Computed values

Compound, Symmetry, System, measured, Method, Remark, Energy of formation [eV/atom]
SnSrO3, Imma, -, -, PBEsol+D3(BJ), -, -2.44
Cu3Ni3LiGe, Amm2, -, -, DFT (PBEsol), -, -0.10
SnGeSi6, P-42m, -, -, DFT-LDA, -, 0.08
ReLiO4, Fd-3m, -, ReLiO4 (phase not stated): formation enthalpy = -1060.4 kJ/mol (298.15 K), SevenNet-l3i5 (machine-learned potential), -, -1.78
CoMnS, F-43m, -, -, DFT (PBEsol), doubtful, -0.11
Ge2SSe, Amm2, -, -, DFT-LDA, -, -0.31
Sb2Te2S, -, two-dimensional (2D) nanosheet, -, DFT (PBEsol), doubtful: it includes the strain energy of another functional's geometry, -0.15
SbTaAs2F2, P-6m2, -, -, rev-vdW-DF2, -, -0.73